Simulation summary

Compound; Symmetry; System; Functional; Remark; Result
Ni interstitial in a-ZrO2; -; charge +3, Fermi level at mid-gap, mean over cells' lowest sites; DD-PBE0 on r2SCAN geometries; "not checked against measurements; a learned potential made the glass"; E_sol (ref. free Ni atom) -2.76 eV
amorphous As2Se3; -; one Ar atom, at one cell's lowest site, centred 2.69 Å from the nearest atom of the undisturbed glass, closest contact Ar to Se 3.35 Å; r2SCAN on r2SCAN+rVV10 geometries; "not checked against measurements; a learned potential made the glass"; E_sol (vs. free gas, < 0 if bound) 0.25 eV
NiSi2; Fm-3m, no. 225; beryllium on the nickel site; r²SCAN; not checked against measurements; heat of solution of beryllium (references: bulk Be and bulk Ni) 2.31 eV
V2AlC; P63/mmc, no. 194; calcium on the vanadium site; RPBE on r2SCAN geometries; not checked against measurements; heat of solution of calcium (references: bulk Ca and bulk V) 3.47 eV
RhAl; Pm-3m, no. 221; scandium on the aluminum site, rich limits set by the pure elements or spontaneous vacancies, ignoring other compounds; optB86b-vdW on r2SCAN geometries; not checked against measurements; "dissolution energy of Sc from bulk Sc (Rh-rich) -2.05 eV; dissolution energy of Sc from bulk Sc (Al-rich) -0.32 eV"
amorphous ZrSiO4; -; one Kr atom, at one cell's lowest site, centred 2.75 Å from the nearest atom of the undisturbed glass, closest contact Kr to O 2.93 Å; PBE0-D3(BJ) on r2SCAN+rVV10 geometries; "not checked against measurements; a learned potential made the glass"; E_sol (vs. free gas, < 0 if bound) -0.02 eV
NbB2; P6/mmm, no. 191; chromium on the niobium site; PBEsol on r2SCAN geometries; not checked against measurements; heat of solution of chromium (references: bulk Cr and bulk Nb) 1.54 eV
Ta2C; P-3m1, no. 164; interstitial iron; RPBE on r2SCAN geometries; not checked against measurements; dissolution energy of Fe, referenced to bulk Fe 4.19 eV
CoSi2; Fm-3m, no. 225; indium on the cobalt site; RPBE on r2SCAN geometries; not checked against measurements; heat of solution of indium (references: bulk In and bulk Co) 4.03 eV
Mo3Si; Pm-3n; Re on Mo's site, rich limits set by the pure elements or spontaneous vacancies, ignoring other compounds; r²SCAN; not checked against measurements; "dissolution energy of Re from bulk Re (Mo-rich) 0.42 eV; dissolution energy of Re from bulk Re (Si-rich) -0.02 eV"
TiC; Fm-3m, no. 225; lanthanum on the titanium site, rich limits set by the pure elements or spontaneous vacancies, ignoring other compounds; r²SCAN; not checked against measurements; "dissolution energy of La from bulk La (Ti-rich) 6.21 eV; dissolution energy of La from bulk La (C-rich) 5.41 eV"
MoP; P-6m2, no. 187; interstitial zinc; optB86b-vdW on r2SCAN geometries; not checked against measurements; dissolution energy of Zn, referenced to bulk Zn 4.54 eV
Y interstitial in a-Ta40W35Si25; -; relaxed from the largest voids, mean over sites; r²SCAN; "not checked against measurements; a learned potential made the glass"; heat of solution relative to bulk Y 2.33 eV
Ru2Al3; I4/mmm, no. 139; iridium on the aluminum site, the lowest of the inequivalent sites, rich limits set by the pure elements or spontaneous vacancies, ignoring other compounds; optB86b-vdW on r2SCAN geometries; not checked against measurements; "dissolution energy of Ir from bulk Ir (Ru-rich) 0.81 eV; dissolution energy of Ir from bulk Ir (Al-rich) 1.92 eV"
an extra Rh atom in amorphous ZrSiO4; -; charge +1, Fermi level at mid-gap, mean over cells' lowest sites; DD-PBE0 on r2SCAN geometries; "not checked against measurements; a learned potential made the glass"; E_sol (ref. free Rh atom) -3.06 eV
Ti3SiC2; P63/mmc, no. 194; interstitial cadmium; optB86b-vdW on r2SCAN geometries; "not checked against measurements; it pushes an atom of Si off its site"; dissolution energy of Cd, referenced to bulk Cd 2.49 eV